{"formula": "tetragonal Ta2W9As", "sg": "P4/nmm", "xc": "GGA-PBEsol", "volume per atom [A^3/atom]": 15.9}
{"formula": "triclinic NiZn20Si19P40", "sg": "P1", "xc": "r²SCAN", "volume per atom [A^3/atom]": 18.9}
{"formula": "rhombohedral Sn4SbTe2", "sg": "R3m", "xc": "r²SCAN", "volume per atom [A^3/atom]": 32.8}
{"formula": "monoclinic CeHfO4", "sg": "C2/c", "xc": "r²SCAN", "volume per atom [A^3/atom]": 12.8}